First-principles data

Q: What does rev-vdW-DF2 on r²SCAN+rVV10 geometries give for the reaction Si-O + H2O → Si-OH + H-O of one molecule with one Si-O bond in amorphous SiO2 (at one 1.62 Å bond picked as typical, with the attacked Si bonded to 4 O, and the leaving O to 2 Si at an angle of 128° to the bond) (remark: barely checked against measurements; a learned potential made the glass; probably about 0.2 eV too low, to judge by coupled cluster on molecules)?
A: The transition-state energy relative to the gas-phase molecule and pristine glass is 1.08 eV and the E_TS − E(lowest state of the molecule beside the bond) is 1.35 eV.

Task: estimate the r²SCAN+rVV10 result for the reaction [C4H12NSi]* + Ru(tmm)(CO)3 → [C4H12NSi]Ru(tmm)(CO)2* + CO (Ru(tmm)(CO)3 = tricarbonyl(trimethylenemethane)ruthenium) at a full inhibitor layer of bis(dimethylamino)dimethylsilane (bound by SiMe2(NMe2)2 + H* → SiC4H12N* + C2H7N; 1.8 per nm²), less one molecule per cell, on a-Al2O3 with an OH site density of 7.2 sites/nm² (1.11 nm² surface unit cell) (remark: not checked against measurements; an unconfirmed saddle; one patch of a glass that a learned potential made; the slab has a lower form).
Answer: TS energy relative to separated reactants 1.26 eV and transition-state energy relative to the adsorbed state 2.07 eV